* TaHf$_{2}$Y in #25: PET-OMat-S (machine-learned potential) cell volume per atom 23.0 Å^3/atom
* NbHfO4 in P-4m2, tetragonal, at 1.5 GPa: DFT-PBE DOS within ~0.2 eV of E$_{F}$ 0.663 states/eV per atom
* 2H-SiC in #186: PET-OMat-S (machine-learned potential) lowest zone-center optical phonon frequency (negative if imaginary) 259.3 cm⁻¹
* Mo2Ta3N5 in R-3m, at 20 GPa: DFT-PBEsol cell volume per atom 9.8 Å^3/atom
* HgZn in P-6m2: r2SCAN+D3(BJ) DOS within ~0.2 eV of E$_{F}$ 0.297 states/eV per atom
* Ba2ZrTiO6 in Amm2, +2% biaxial strain in the (100) plane: DFT-PBE total energy per atom referenced to zero strain 6.670 meV/atom, avg. in-plane stress (+ = tension) 3.468 GPa
* TiHfPb$_{2}$O$_{6}$ in #87, biaxially strained by -1.6% in the (001) plane: DFT-PBEsol calculated band-gap energy 2.06 eV
* SnPbSTe in #25, biaxially strained by +3% in the (001) plane: MACE-MPA-0 (machine-learned potential) total energy per atom referenced to zero strain 11.57 meV/atom, avg. in-plane stress (+ = tension) 1.901 GPa
* Co$_{3}$PtGe$_{2}$Si$_{2}$ in #6: DFT-r2SCAN E$_{form}$ -0.33 eV/atom
* ZnAl2P2I2 in R3m, at 4 GPa: DFT (LDA) DOS within ~0.4 eV of E$_{F}$ 0.312 states/eV per atom
* phi-In$_{2}$Ag in #140, biaxially strained by +2.4% in the (100) plane: DFT-PBEsol (remark: doubtful) total energy per atom referenced to zero strain 6.952 meV/atom
* NiF$_{2}$ in #136, using the VF$_{2}$ cell parameters: DFT-PBE total magnetic moment per atom 0.67 μ_B/atom
* α-Co in #194, biaxially strained by +3.6% in the (0001) plane: DFT (LDA) (remark: doubtful) mean Fermi velocity ⟨v$_{F}$⟩ 3.225 10⁵ m/s
* Hf$_{2}$AlKO$_{6}$ in #123: revTPSS calculated band-gap energy 0.19 eV
* auricupride (AuCu$_{3}$): DFT-PBEsol (remark: without LO-TO splitting) highest optical phonon frequency at Γ 242 cm⁻¹
* SnNi$_{2}$Pd$_{2}$Si$_{3}$ in #6: PET-OMat-S (machine-learned potential) Hill shear modulus 46.21 GPa, Young's modulus E in the Hill approximation 124.2 GPa